Computed values

compound  case  theory  Sc-N Wiberg bond order (bond to the leaving group)  intrinsic atomic orbital charge on the central Sc [e]  intrinsic atomic orbital charge on the leaving N [e]
second transition state in the aqueous cleavage of the Sc-N bond of Sc(OH)2(H2O)-NHSc(OH)2(H2O) (a cluster model of ScN) by H2O2 (keeping its O-O bond)  3 further explicit waters, etchant at 1 mol/L, a path on which the metal first binds the new group; at this point: Sc-N breaks and H transfer  ωB97M-V/SMD//B3LYP-D4  0.13  1.37  -1.00
the second transition state in the aqueous cleavage of the Sc-N bond of Sc(OH)F(H2O)-NHSc(OH)2(H2O) (a cluster model of ScN) by H3PO4  3 further explicit waters, etchant at 1 mol/L, a path on which the metal first binds the new group; at this point: Sc-N breaks and H transfer  ωB97M-V/SMD//B3LYP-D4  0.12  1.42  -1.01